[B3LYP-D4/C-PCM with 12 explicit outer waters] C₇H₃NO₄²⁻ dissolved in water, singlet; ligand, in any protonation state: dipicolinate (remark: a structure keeps a stray imaginary mode): mean number of hydrogen bonds donated to the outer waters = 0.0, mean number of hydrogen bonds accepted from the outer waters = 9.3
[B3LYP-D4/C-PCM with 12 explicit outer waters] solute H₄P₂O₇ in liquid H2O, singlet, closed by a hydrogen bond from an acidic OH to another of its oxygens, protonated at phosphoryl O ×4; ligand, in any protonation state: pyrophosphate (remark: a species often fell apart among outer waters): mean number of hydrogen bonds donated to the outer waters = 4, mean number of hydrogen bonds accepted from the outer waters = 6